DFT results

compound & symmetry & method & result \\
\hline
SrScZn$_{17}$ & R3m & r2SCAN & scandium 3d occupation number per atom 2.3; barycentre of the filled part of the Sc 3d band referenced to the Fermi energy -1.48 eV; zinc 3d occupation number per atom 10; barycentre of the filled part of the Zn 3d band referenced to the Fermi energy -7.76 eV \\
BaCo$_{2}$(P$_{2}$O$_{7}$)$_{2}$ & P-1 & r2SCAN+U & oxygen 2p occupation number per atom 5.1; occupied O 2p band center relative to the valence band maximum -2.86 eV \\
C$_{16}$H$_{17}$NO$_{6}$ & P-1 & r2SCAN+rVV10 & nitrogen 2p occupation number per atom 1.8; occupied N 2p band center relative to the valence band maximum -8.26 eV \\
Cu(IO3)(OH) & Pnma & r2SCAN+rVV10 & oxygen 2p occupation number per atom 5.0; occupied O 2p band center relative to the valence band maximum -3.44 eV \\
K3Sr2PaTe6 & C2/m & r2SCAN+rVV10 & potassium 3p occupation number per atom 6.0; occupied K 3p band center relative to the valence band maximum -13.23 eV; protactinium 6d occupation number per atom 2.8; protactinium 5f occupation number per atom 1.7; occupied Pa 5f band center relative to the valence band maximum -0.52 eV; tellurium 5s occupation number per atom 1.8 \\
CaV$_{2}$O$_{4}$ & P2$_{1}$/c & r2SCAN+U & vanadium 3d occupation number per atom 3.1; occupied V 3d band center relative to the valence band maximum -2.32 eV; oxygen 2p occupation number per atom 5.1; occupied O 2p band center relative to the valence band maximum -4.23 eV \\
Hf$_{2}$Pd$_{2}$GaBi & I-42d & r2SCAN & hafnium 5d occupation number per atom 2.8; occupied Hf 5d band center relative to the valence band maximum -2.41 eV; palladium 4d occupation number per atom 9.1; occupied Pd 4d band center relative to the valence band maximum -4.20 eV; gallium 4s occupation number per atom 1.2; occupied Ga 4s band center relative to the valence band maximum -6.41 eV \\
CaSnIrO6 & P-31c & r2SCAN & oxygen 2p occupation number per atom 4.9; occupied O 2p band center relative to the valence band maximum -2.88 eV \\